clean Si(111)-2×2 with adatoms, band of the antisymmetric deformation of SiH3 bonded to Si (4 modes per cell) at the reacting site after the step Si2H6(g) → SiH3* + SiH3* (at an adatom and the nearest rest atom (bare Si and bare Si)), simulation cell of 1.5 nm² by r2SCAN+rVV10 (remark: not checked against measurements; this method's intensities are noisy on Si and Ge, and weak ones by twofold or more; the product may have lower forms) → infrared intensity (per cell, field normal to the surface) 2.8 km/mol
NH_ads + O_ads -> OH_ads + N_ads on RuAl(100) (Al-terminated) by harmonic transition-state theory on rev-vdW-DF2 (remark: this method missed its lab check on barriers) → log10 of the backward rate constant in s⁻¹ (300 °C, per site at unit coverages) 9.2
initially clean MgO(100) with 17.0 adsorbed HF molecules per nm², cell area 1.41 nm² by r2SCAN+rVV10 (remark: a rebuilt layer, which a real surface needn't reach) → mean Bader charge before the modification (surface O bonded to 1 H of the added atoms) -1.74 e, mean Bader charge after the modification (surface O bonded to 1 H of the added atoms) -1.50 e, mean length of the intact back bonds to Mg before the modification (surface O bonded to 1 H of the added atoms) 2.101 Å, mean length of the intact back bonds to Mg after the modification (surface O bonded to 1 H of the added atoms) 2.088 Å
gas-phase dissociative electron attachment e⁻ + MgEt(NH2) → Mg(NH2) + C2H5⁻ by CCSD(T)//ωB97X-D3(BJ) (remark: not checked against measurements) → thermochemical threshold energy at 0 K 2.68 eV
TiCl₄(ads) → TiCl₃(ads) + Cl(ads) on TiSi(210) (Si termination, b < c < a setting) by harmonic transition-state theory on rev-vdW-DF2 (remark: this method missed its lab check on barriers) → log10 of the forward rate constant in s⁻¹ (200 °C) 9.7, log10 of the forward rate constant in s⁻¹ (300 °C) 10.2, log10 of the forward rate constant in s⁻¹ (400 °C) 10.6, log10 of the backward rate constant in s⁻¹ (300 °C, per site at unit coverages) 8.3, log10 of the reaction probability per collision from the gas (300 °C) 0.0
reaction Ni(CH2CHCH2)(Cp)* → Ni(Cp)* + CH2CHCH2* on Ni/Si-terminated NiSi(111) by rev-vdW-DF2 → Ni-C distance in the transition state (breaking bond) 2.86 Å, magnitude of the transition state's imaginary frequency (rigid slab) 91 cm-1, net Bader charge on the adsorbate in the transition state -0.64 e, zero-point correction to the forward barrier -0.04 eV
molybdenum disilicide (#139), C11b, tension ∥ [111], all other σ_ij = 0 by r2SCAN meta-GGA (remark: past the first instability in r2SCAN) → distance between the Si-Si neighbours that the load stretches most (at 12.5% tensile strain) 2.943 Å, distance between the Si-Si neighbours that the load stretches most (at 15% tensile strain) 3.041 Å, distance between the Si-Si neighbours that the load stretches most (at 16.3% tensile strain) 3.093 Å, distance between the Si-Si neighbours that the load stretches most (at 16.9% tensile strain) 3.124 Å, distance between the Si-Si neighbours that the load stretches most (at 17.5% tensile strain) 3.153 Å, distance between the Si-Si neighbours that the load stretches most (at 18.1% tensile strain) 3.196 Å
InGaZnO₄ with an amorphous structure, In atom (with a share of the trapped electrons; neighbours O at 2.15, 2.23, 2.31, 2.31 and 2.34 Å; nearest metal In at 2.81 Å; 2.98 Å from the defect) at interstitial H (charge -1; as a hydroxyl; nearest metals Zn at 2.2 Å, Zn at 2.3 Å, Ga at 2.4 Å, In at 2.7 Å and In at 3.0 Å) by r2SCAN meta-GGA (remark: a learned potential made the glass; it may ionize in a larger cell; metals trap two of the electrons, and in HSE06 such forms are almost never as stable as charge +1; includes a lasting rearrangement of the glass) → gain of s electrons in the atom's sphere (relative to the same atom without the defect) 0.12
methylated a-SiO₂ (SiOCH model) with 2.8 Si-CH₃ and 1.4 OH per nm², inhibitor layer of (dimethylamino)dimethyl(octyl)silane (bound by SiMe2(nOct)(NMe2) + H* → SiC10H23* + C2H7N), supercell area of 1.45 nm² by HSE06-D3(BJ)//r2SCAN+rVV10 (remark: r2SCAN+rVV10 missed its lab check on layers' densities and losses; one more molecule would fit; one patch of a glass that a learned potential made; the slab may have a lower form) → saturation coverage (until sites run out or further molecules gain over 0.6 eV less than the first) 0.7 molecules per nm²
Ru(101̄1) with adsorbed CH₃C(C)C(C)CH by rev-vdW-DF2 → net Bader charge on the adsorbate -1.38 e, work function change on adsorption (one adsorbate per 0.93 nm²) -0.56 eV, highest harmonic wavenumber of the adsorbate 3015 cm-1
amorphous indium gallium zinc oxide with an atomic ratio of In:Ga:Zn = 2:2:1, Ga atom (bonded to 4 O; 2.76 Å from the defect) at interstitial H (charge -1; as a hydroxyl; nearest metals Ga at 2.3 Å, Ga at 2.8 Å, In at 2.9 Å, Zn at 2.9 Å and In at 3.3 Å) by LAK on r2SCAN geometries (remark: such values missed their lab check; a learned potential made the glass; metals trap two of the electrons, and in HSE06 such forms are almost never as stable as charge +1; includes a lasting rearrangement of the glass) → quadrupole coupling C_Q of ⁷¹Ga -14.9 MHz
gas-phase reaction Fe(iPr-amd)2 + HF → FeF(iPr-amd) + HiPr-amd, iPr-amd: N,N'-diisopropylacetamidinato by r2SCAN-D4//PBE0-D3(BJ) (remark: not checked against measurements) → reaction enthalpy at 298 K -10.0 kJ/mol
Cu(111) (clean surface), reaction [C4H9S]* + CoCp2 → C5H5* + [C4H9S]Co(C5H5) (CoCp2 = bis(cyclopentadienyl)cobalt) at a full inhibitor layer of butanethiol (bound by BuSH → C4H9S* + ½ H2; 6.1 per nm²), less one molecule per cell,, supercell area of 1.48 nm² by r2SCAN+rVV10 (remark: not checked against measurements; the separated products may be too high) → reaction energy (from the separated reactants to the separated products) 2.13 eV
H-covered Ge(001)-2×1, with its top layer of Si, band of the wag of SiH2 bonded to two Ge (2 modes per cell) at the reacting site before the step H* + H* → H2(g) (with both atoms from the first of two neighbouring top atoms that aren't dimerised (SiH-H and SiH-H); each site atom also has an outer H), simulation cell of 2.6 nm² by GGA-PBEsol → harmonic wavenumber (intensity-weighted mean) 619 cm-1
gaseous Cu(acac)(OH2), name: (acetylacetonato)(aqua)copper by ωB97M-V//ωB97X-D3(BJ) (remark: not checked against measurements; the double hybrid and the other functionals disagree) → vertical ionization energy 7.41 eV
SiH₃Cl* dissociation into SiH₂Cl* and H* on Si-terminated C54 TiSi₂(111) with 8.8 Si adatoms per nm², A = 1.36 nm² by rev-vdW-DF2 (remark: this method missed its lab check on clean surfaces' barriers) → activation barrier from the adsorbed reactant 0.94 eV, reverse activation barrier from the separately adsorbed products 1.46 eV, energy of the transition state relative to the gas-phase reactant 0.62 eV
W(110) (clean surface), reaction Mo(CO)6 → Mo(CO)5* + CO* at a full inhibitor layer of 1-hexyne (bound by BuCCH → C6H9* + ½ H2; 5.4 per nm²), less one molecule per cell,, at a gas pressure of 10 Pa, in a 1.48 nm² simulation cell by transition-state theory on optB88-vdW//r2SCAN+rVV10 (remark: not checked against measurements; a structure isn't fully relaxed; an upper limit; from a constrained structure, not a true saddle; its electronic state is in doubt; other bonds change too; the top may be a constrained point on the way into the layer; the true top may be higher; with estimated vibrations) → Arrhenius activation energy of the reaction from the adsorbed state (250 °C) 2.30 eV, log10 of the rate constant of the reaction from the adsorbed state in s⁻¹ (250 °C) -12.1
gaseous MePO3H2, name: methylphosphonic acid by ωB97X-D3(BJ) → zero-point energy 1.963 eV
gaseous RuHBr2 by ωB97M-V//PBE0-D3(BJ) → ground-state spin multiplicity 4
the reaction Co(tmeda)Cl2* → Co(CH3N(CH3)CH2CHN(CH3)CH3)Cl2* + H* on Si-terminated CoSi2(111), tmeda: tetramethylethylenediamine by RPBE//rev-vdW-DF2 (remark: the path may rise further; the barrier may be too low, as DFT didn't follow the whole path; only an estimate, as no saddle converged) → activation barrier from the adsorbed reactant 2.11 eV, energy of the transition state relative to the gas-phase reactant 1.77 eV
O₃ on hydroxylated β-Ga₂O₃(010) with 5.8 nm⁻² terminal and 5.8 nm⁻² bridging OH, molecular adsorption, coverage 0.73 nm⁻² by rev-vdW-DF2//r2SCAN+rVV10 (remark: not checked against measurements) → adsorption energy (negative if bound) -0.38 eV
SrZrO₃ with the perovskite structure, P21/c film in (111) orientation, strained +2% along both in-plane directions, a ≤ b ≤ c in the pseudocubic basis by GGA-PBEsol (remark: not checked against measurements) → lattice constant a 4.119 Å, lattice constant b 4.119 Å, lattice constant c 4.128 Å, volume per formula unit 69.97 Å³, mean bond angle at the anions that join octahedra 155.7 degrees, largest deviation of a cell angle from 90° 1.5 degrees
pair of neutral Na and Mo atoms in vacuum, state: lowest found, energy reference: free atoms by scalar-relativistic LDA (remark: not checked against measurements) → interaction energy (0.2 Å apart) 8686.5 eV, interaction energy (0.25 Å apart) 5374.4 eV, interaction energy (0.3 Å apart) 3496.5 eV, interaction energy (0.35 Å apart) 2390.5 eV, interaction energy (0.4 Å apart) 1707.0 eV, interaction energy (0.45 Å apart) 1255.2 eV
rutile tin dioxide (#136), substitutional Ca on the Sn site (Ca(Sn)), -2 charge state, 1 × 10²⁰ defects per cm³, excluding scattering by free carriers, isotropic average by PBEsol (partly with r2SCAN force constants) + T-matrix and Boltzmann transport (remark: the same calculation in r2SCAN missed its lab check on dopants that give free carriers; the defect's scattering is probably a little low) → lattice thermal conductivity at 300 K (free paths limited by boundaries to 20 nm) 9.29 W/(m K), lattice thermal conductivity at 300 K (free paths limited by boundaries to 100 nm) 16.5 W/(m K), lattice thermal conductivity at 300 K (free paths limited by boundaries to 1000 nm) 25.0 W/(m K)